Calculated properties

Q: What does CHGNet 0.3.0 (machine-learned potential) give for a sheet of Hf2ZrPtS8 (remark: doubtful: the cell and its end members may not have kept one structure)?
A: The energy of mixing from HfZrS4 and HfPtS4 as such sheets is 8.866 meV/atom.